DFT results

At the PBE0@PBE level, rhombohedral GaIn3O6 (R3, rhombohedral) (+3.38% shear deformation between [0001] and [11-20]) shows a calculated min. direct gap of 3.396 eV. At the GGA-PBEsol level, tetragonal SnTiPb2O6 (P4/mmm, tetragonal) shows a reciprocal of the direction-averaged inverse hole effective mass of 0.468 m0.